DFT results

Sr2BN2Br (R-3m) by hybrid DFT (HSE06) => calculated direct band gap 4.09 eV
Li4Br3Cl (Pm-3m, No. 221) by hybrid DFT (HSE06) => calculated direct band gap 6.63 eV
ZnGa2AsP2H3Se (P21, No. 4) by hybrid DFT (HSE06) => calculated direct band gap 2.72 eV, density ρ 3.79 g cm⁻³, formation energy ΔE_cp relative to the most competing phases 57 meV per atom
Hg3In2Se6 (Cm) by hybrid DFT (HSE06) => calculated direct band gap 0.81 eV